Calculated properties

Compound & Symmetry & Case & Method & Result \\
\hline
tetragonal Ba$_{4}$PBiO & I4mm, tetragonal & sheared by +2.25% between the [100] and [001] axes & DFT (PBEsol) & E$_{strained}$ − E$_{unstrained}$ 0.788 meV/atom; shear stress 0.332 GPa \\
MgB2GeN4 & I-42m & +2.4% uniaxial strain along [100], other dimensions held & DFT (PBEsol) & E$_{strained}$ − E$_{unstrained}$ 5.290 meV/atom; uniaxial normal stress (compression negative) 8.285 GPa \\
Y2ScInN4 & Pmm2 & -1.2% uniaxial strain along [001] & MACE-MPA-0+D3(BJ) (machine-learned potential) & E$_{strained}$ − E$_{unstrained}$ 1.917 meV/atom; uniaxial normal stress (compression negative) -3.898 GPa \\
tetragonal Au$_{2}$AgIn$_{2}$Sn & P-4m2, tetragonal & biaxially strained by -0.75% in the (001) plane & PET-OMAD-S (machine-learned potential) & E$_{strained}$ − E$_{unstrained}$ 0.368 meV/atom; avg. in-plane stress (+ = tension) -0.341 GPa \\
rhombohedral Pb$_{5}$Se$_{4}$Te & R-3m, rhombohedral & biaxially strained by +1% in the (0001) plane & r2SCAN meta-GGA & E$_{strained}$ − E$_{unstrained}$ 1.343 meV/atom; avg. in-plane stress (+ = tension) 0.700 GPa \\
rutile stannic oxide & - & sheared by +3% between the [100] and [001] axes & rigid-ion Morse (force field) & E$_{strained}$ − E$_{unstrained}$ 4.214 meV/atom; shear stress 3.758 GPa \\
cubic tungsten dinitride & Fd-3m, cubic & biaxially strained by +3.6% in the (001) plane & r2SCAN meta-GGA & E$_{strained}$ − E$_{unstrained}$ 21.42 meV/atom; avg. in-plane stress (+ = tension) 3.804 GPa \\
tetragonal CuInSiS$_{4}$ & I-4, tetragonal & biaxially strained by +1% in the (001) plane & vdW-DF-cx & E$_{strained}$ − E$_{unstrained}$ 0.511 meV/atom; avg. in-plane stress (+ = tension) 0.375 GPa \\
monoclinic Li$_{3}$PTeSe$_{3}$ & Cm, monoclinic & biaxially strained by +0.75% in the (100) plane & PET-MAD-S 1.6+D3(BJ) (machine-learned potential) & E$_{strained}$ − E$_{unstrained}$ 0.468 meV/atom; avg. in-plane stress (+ = tension) 0.423 GPa \\
tetragonal Ca$_{4}$AsSeSCl & I-4m2, tetragonal & uniaxial [100] strain of +1% & r²SCAN+D3(BJ)-ATM & E$_{strained}$ − E$_{unstrained}$ 0.874 meV/atom; uniaxial normal stress (compression negative) 1.111 GPa \\
Pb5SnTe6 & C2/m & +2.25% biaxial strain in the (100) plane & N12 & E$_{strained}$ − E$_{unstrained}$ 5.842 meV/atom; avg. in-plane stress (+ = tension) 1.257 GPa \\
trigonal Al$_{3}$P$_{2}$As & P3m1, trigonal & +1.5% axial strain along [1-100] at fixed cross-section & PET-OMAD-S (machine-learned potential) & E$_{strained}$ − E$_{unstrained}$ 2.119 meV/atom; uniaxial normal stress (compression negative) 2.082 GPa \\